We ran transition-state theory on r2SCAN on r2SCAN+rVV10 geometries on one CO molecule in amorphous TiSi₂O₆ network (remark: not checked against measurements; a learned potential made the glass; uncertain by an order of magnitude or more; a real film may be far more permeable) and found that its median log10 gas permeability over 5 cells (mol·m⁻¹·s⁻¹·Pa⁻¹, dilute limit, 25 °C) is -37.3, its median log10 gas permeability over 5 cells (mol·m⁻¹·s⁻¹·Pa⁻¹, dilute limit, 200 °C) is -29.3, its median log10 gas permeability over 5 cells (mol·m⁻¹·s⁻¹·Pa⁻¹, dilute limit, 400 °C) is -25.2 and its median log10 gas permeability over 5 cells (mol·m⁻¹·s⁻¹·Pa⁻¹, dilute limit, 900 °C) is -21.0. When one CO2 molecule in amorphous SiO₂ with one OH group per six Si atoms (Si₃₆O₇₅H₆ model) (at one cell's bottleneck, in a ring of 11 Si and 11 O atoms, centred 1.91 Å from the nearest atom of the undisturbed glass, closest contact O to H 2.18 Å) is calculated with transition-state theory on r2SCAN+rVV10 (remark: not checked against measurements; the glass is a bond-switching model; uncertain by an order of magnitude or more; a real film may be far more permeable), the log10 of that cell's dilute-gas permeability in mol/(m s Pa) at 200 °C is -26.1 and the log10 of that cell's dilute-gas permeability in mol/(m s Pa) at 400 °C is -23.0. When one HCl molecule in amorphous GeS₂ network (single-cell bottleneck, center-to-nearest-atom distance 2.56 Å in the pristine glass, closest approach 1.97 Å between H and S) is calculated with transition-state theory on r2SCAN+rVV10 (remark: not checked against measurements; a learned potential made the glass; may hold only below about 10^4 Pa; for the intact gas, which may also react with the glass; uncertain by an order of magnitude or more; a real film may be far more permeable), the log10 of that cell's dilute-gas permeability in mol/(m s Pa) at 25 °C is -25.9. We ran transition-state theory on r2SCAN on r2SCAN+rVV10 geometries on one H2O molecule in amorphous As₂Se₃ network (remark: not checked against measurements; a learned potential made the glass; uncertain by an order of magnitude or more; a real film may be far more permeable; in some cells one of the path's saddles is unconfirmed, so the barrier may be too low, or a lower path may be missing) and found that its median log10 gas permeability over 5 cells (mol·m⁻¹·s⁻¹·Pa⁻¹, dilute limit, 200 °C) is -20.9 and its median log10 gas permeability over 5 cells (mol·m⁻¹·s⁻¹·Pa⁻¹, dilute limit, 400 °C) is -19.3. We ran transition-state theory on r2SCAN+rVV10 on one N2 molecule in amorphous Y2O3 (at one cell's bottleneck, centred 1.82 Å from the nearest atom of the undisturbed glass, closest contact N to O 2.18 Å) (remark: not checked against measurements; a learned potential made the glass; bonds of the glass change; the gas is partly an ion, which semilocal DFT favours; a lower path may be missing; uncertain by an order of magnitude or more; a real film may be far more permeable) and found that its log10 of that cell's dilute-gas permeability in mol/(m s Pa) at 25 °C is -71.4, its log10 of that cell's dilute-gas permeability in mol/(m s Pa) at 200 °C is -50.8 and its log10 of that cell's dilute-gas permeability in mol/(m s Pa) at 400 °C is -40.2. When one N2 molecule in Si-rich hydrogenated amorphous silicon nitride (a-SiN:H, 13 at.% H, Si₅₂N₅₆H₁₆ supercell) (at one cell's bottleneck, in a ring of 8 Si and 6 N atoms, centred 1.22 Å from the nearest atom of the undisturbed glass, closest contact N to H 2.03 Å) is calculated with transition-state theory on r2SCAN+rVV10 (remark: not checked against measurements; the glass is a bond-switching model; for the intact gas, which may also react with the glass; uncertain by an order of magnitude or more; a real film may be far more permeable), the log10 of that cell's dilute-gas permeability in mol/(m s Pa) at 25 °C is -69.5, the log10 of that cell's dilute-gas permeability in mol/(m s Pa) at 200 °C is -49.5 and the log10 of that cell's dilute-gas permeability in mol/(m s Pa) at 400 °C is -39.4. When one N2 molecule in amorphous GeO₂ network (at one cell's bottleneck, in a ring of 11 Ge and 11 O atoms, centred 1.72 Å from the nearest atom of the undisturbed glass, closest contact N to O 2.57 Å) is calculated with transition-state theory on r2SCAN+rVV10 (remark: not checked against measurements; a learned potential made the glass; the top is approximate, as no saddle converged; uncertain by an order of magnitude or more; a real film may be far more permeable), the log10 of that cell's dilute-gas permeability in mol/(m s Pa) at 25 °C is -37.0, the log10 of that cell's dilute-gas permeability in mol/(m s Pa) at 200 °C is -28.9 and the log10 of that cell's dilute-gas permeability in mol/(m s Pa) at 400 °C is -24.7. We ran transition-state theory on r2SCAN+rVV10 on one Kr atom in amorphous Nb₂O₅ network (at one cell's bottleneck, in a ring of 6 Nb and 6 O atoms, centred 1.84 Å from the nearest atom of the undisturbed glass, closest contact Kr to O 2.70 Å) (remark: not checked against measurements; a learned potential made the glass; uncertain by an order of magnitude or more; a real film may be far more permeable) and found that its log10 of that cell's dilute-gas permeability in mol/(m s Pa) at 25 °C is -56.1, its log10 of that cell's dilute-gas permeability in mol/(m s Pa) at 200 °C is -40.8 and its log10 of that cell's dilute-gas permeability in mol/(m s Pa) at 400 °C is -33.0. We ran transition-state theory on PBE0-D3(BJ) on r2SCAN+rVV10 geometries on one Ne atom in amorphous LaAlO₃ network (remark: not checked against measurements; a learned potential made the glass; uncertain by an order of magnitude or more; a real film may be far more permeable; in some cells the top is approximate, as no saddle converged) and found that its median log10 gas permeability over 5 cells (mol·m⁻¹·s⁻¹·Pa⁻¹, dilute limit, 25 °C) is -48.3, its median log10 gas permeability over 5 cells (mol·m⁻¹·s⁻¹·Pa⁻¹, dilute limit, 200 °C) is -35.6 and its median log10 gas permeability over 5 cells (mol·m⁻¹·s⁻¹·Pa⁻¹, dilute limit, 400 °C) is -29.2. When one N2 molecule in amorphous Na₂Si₂O₅ network is calculated with transition-state theory on r2SCAN+rVV10 (remark: not checked against measurements; a learned potential made the glass; uncertain by an order of magnitude or more; a real film may be far more permeable; in some cells a lower path may be missing, or what the saddle joins is unconfirmed, or the barrier is only a lower bound for its path, or one of the path's saddles is unconfirmed, so the barrier may be too low), the median log10 gas permeability over 5 cells (mol·m⁻¹·s⁻¹·Pa⁻¹, dilute limit, 25 °C) is -39.8, the median log10 gas permeability over 5 cells (mol·m⁻¹·s⁻¹·Pa⁻¹, dilute limit, 200 °C) is -30.8 and the median log10 gas permeability over 5 cells (mol·m⁻¹·s⁻¹·Pa⁻¹, dilute limit, 400 °C) is -26.1. When one H2 molecule in amorphous La₂Si₂O₇ network is calculated with transition-state theory on r2SCAN+rVV10 (remark: not checked against measurements; a learned potential made the glass; uncertain by an order of magnitude or more; a real film may be far more permeable; in some cells a lower path may be missing, or the barrier is only a lower bound for its path, or a structure isn't fully relaxed, or the top is approximate, as no saddle converged), the median log10 gas permeability over 5 cells (mol·m⁻¹·s⁻¹·Pa⁻¹, dilute limit, 25 °C) is -31.5, the median log10 gas permeability over 5 cells (mol·m⁻¹·s⁻¹·Pa⁻¹, dilute limit, 200 °C) is -24.8, the median log10 gas permeability over 5 cells (mol·m⁻¹·s⁻¹·Pa⁻¹, dilute limit, 400 °C) is -21.3 and the median log10 gas permeability over 5 cells (mol·m⁻¹·s⁻¹·Pa⁻¹, dilute limit, 900 °C) is -17.7. We ran transition-state theory on r2SCAN+rVV10 on one Kr atom in amorphous Y₂Si₂O₇ network (at one cell's bottleneck, in a ring of 4 Y, 1 Si and 5 O atoms, centred 1.51 Å from the nearest atom of the undisturbed glass, closest contact Kr to O 2.53 Å) (remark: not checked against measurements; a learned potential made the glass; bonds of the glass change; counted from a lower form of the glass; a lower path may be missing; uncertain by an order of magnitude or more; a real film may be far more permeable) and found that its log10 of that cell's dilute-gas permeability in mol/(m s Pa) at 25 °C is -93.3, its log10 of that cell's dilute-gas permeability in mol/(m s Pa) at 200 °C is -64.2, its log10 of that cell's dilute-gas permeability in mol/(m s Pa) at 400 °C is -49.4 and its log10 of that cell's dilute-gas permeability in mol/(m s Pa) at 900 °C is -34.5. We ran transition-state theory on r2SCAN+rVV10 on one Kr atom in amorphous Al₂SiO₅ network (at one cell's bottleneck, in a ring of 4 Al, 2 Si and 6 O atoms, centred 1.37 Å from the nearest atom of the undisturbed glass, closest contact Kr to Al 2.60 Å) (remark: not checked against measurements; a learned potential made the glass; bonds of the glass change; uncertain by an order of magnitude or more; a real film may be far more permeable) and found that its log10 of that cell's dilute-gas permeability in mol/(m s Pa) at 25 °C is -92.9, its log10 of that cell's dilute-gas permeability in mol/(m s Pa) at 200 °C is -64.0, its log10 of that cell's dilute-gas permeability in mol/(m s Pa) at 400 °C is -49.3 and its log10 of that cell's dilute-gas permeability in mol/(m s Pa) at 900 °C is -34.4.